Calculated properties

| Crystal | Space group | Case | Theory | Remark | Result |
|---|---|---|---|---|---|
| Fr2CrSe2 | Ibam | Fe substituting for Cr, 1 in 6 | DFT (PBEsol) | - | DOS near EF (about ±0.4 eV) 0.558 states/eV per atom; spin polarization near the Fermi level 59.64 %; net μ_spin per cell 23.31 μB; maximum site-projected spin moment 3.443 μB |
| YZn4In | Cmmm | - | DFT (PBEsol) | - | DOS near EF (about ±0.4 eV) 0.375 states/eV per atom |
| TaPtTe5 | Cmcm, orthorhombic | neutral tellurium on the platinum site (Te_Pt), simulation box of 42 atoms | r2SCAN+D3(BJ) | doubtful | DOS near EF (about ±0.4 eV) 0.312 states/eV per atom |
| MoCoP | Pnma, orthorhombic | neutral vacancy on the phosphorus sublattice (V_P), simulation box of 24 atoms | r2SCAN meta-GGA | - | DOS near EF (about ±0.4 eV) 0.655 states/eV per atom |